Within PBE+D3, MnI2 (space group P-3m1) (remark: D3 may have made this false) is found to have an atomic volume of 32 A^3/atom.
Al2SiO4(OH)2 (space group Pnma) was studied in PBE0, where its computed energy band gap equals 8.3 eV.
Within G0W0@r2SCAN, Ba3Ho2P4S16 (space group Pbcn) (based on the r2SCAN crystal structure) (remark: 4f levels left out) is found to have a computed minimum direct energy gap of 4.16 eV.
monoclinic Nd2Ti2O7 (space group P21) was studied in HSEsol, where its static εr equals 33. In experiments on it, the static permittivity is 36.5 (ceramic, at 9.1 GHz).
Within BEEF-vdW, B4 ZnO is found to have an elastic stiffness coefficient c33 of 197 GPa, an elastic stiffness coefficient c44 of 37.9 GPa and an elastic stiffness coefficient c66 of 42.4 GPa. Experiment gives it a C33 of 210.9 GPa (single crystal), a C44 of 44.1 GPa (zincite, single crystal, 298 K) and a C66 of 44.29 GPa (wurtzite).
Within r2SCAN+D3, B2 PdAl (space group Pm-3m) is found to have an atomic volume of 14 A^3/atom.
NiCr2O4 (space group Fd-3m) was studied in r²SCAN (remark: in the listed cell's axes, as a mean over any domains of the calculated Imma structure), where its elastic stiffness coefficient c11 equals 258 GPa, its elastic stiffness coefficient c12 equals 167 GPa, its elastic stiffness coefficient c13 equals 167 GPa, its elastic stiffness coefficient c33 equals 258 GPa, its elastic stiffness coefficient c44 equals 82.1 GPa and its elastic stiffness coefficient c66 equals 82.1 GPa. Measurements on it find a C11 of 252 GPa (spinel), a C12 of 140 GPa (spinel) and a C44 of 83.5 GPa (spinel).
Within revTPSS, cotunnite-type ThS2 is found to have a ΔHf of -2.1 eV/atom. When it is measured, the formation enthalpy is -626.3 kJ/mol, or -2.164 eV/atom (298 K).
BaHo2CuO5 (space group Pnma) was studied in revPBE, where its electronic contribution to the dielectric constant equals 6.24.
Within AM05, cubic CeO2 is found to have a computed energy band gap of 1.9 eV. When it is measured, the band gap is 3.2 eV (bulk).
Within PET-OMat, Reuss's bound at 300 K, on a structure that the potential relaxed and DFT didn't, Mn3Al2Si3O12 (space group Ia-3d) is found to have an incompressibility of 152 GPa. In the lab, Mn3Al2Si3O12 (Ia-3d) shows a bulk modulus of 170.7 GPa (garnet, 298 K, isothermal, Hill average from single-crystal constants, resonance).
Within vdW-DF3-opt2, corundum-type Rh2O3 is found to have an atomic volume of 11 A^3/atom.